Simulation summary

GeTiSe3 in R-3, rhombohedral by HSE06+D3(BJ) (remark: doubtful: a missing or small moment may come from starting with too little spin, or none) => largest atomic spin magnetic moment 0.006 μ_B
NaLi2MoO4 in I-42m by HSE => largest atomic spin magnetic moment 0.753 μ_B
FeAgO4 in I-4, +1.6% biaxial strain in the (100) plane by HSE => largest atomic spin magnetic moment 1.454 μ_B
Ta3NbCo8Ga4 in Pm-3m, cubic, AFM, alternating (110) planes by GGA-PBEsol => largest atomic spin magnetic moment 0.524 μ_B
NiAsO2 in P1, triclinic, ferromagnetic order by r²SCAN => largest atomic spin magnetic moment 1.617 μ_B
CsKReBr6 in F-43m, cubic by HISS (remark: not the ground state) => largest atomic spin magnetic moment 2.105 μ_B
CaMnSb2 in P4/nmm, tetragonal, +3% isotropic strain within the (001) plane by AM05 => largest atomic spin magnetic moment 3.992 μ_B
BaVAs2O8 in C2/m, monoclinic, at 10 GPa by r²SCAN => largest atomic spin magnetic moment 0.981 μ_B
Mn3Cu3Se8 in R-3m, rhombohedral, parallel spin alignment by TASK => largest atomic spin magnetic moment 3.729 μ_B
CsScMnI6 in P312, trigonal, +3% isotropic strain within the (0001) plane by LDA => largest atomic spin magnetic moment 4.536 μ_B
MnF3 in C2/c, spins up-up-down-down by vdW-DF-cx+U (remark: doubtful: it relaxed to a cell whose proportions differ from the given one's by over 8%) => largest atomic spin magnetic moment 3.867 μ_B, energy relative to the ferromagnetically initialized state 23.77 meV per Mn atom [lab value: MnF3 (monoclinic, C2/c): ordered moment = 4 μB (for Mn, 4.2 K)]
Cs2NaVClF5 in I4mm, tetragonal, ferromagnetic order by GGA-PBEsol => largest atomic spin magnetic moment 1.778 μ_B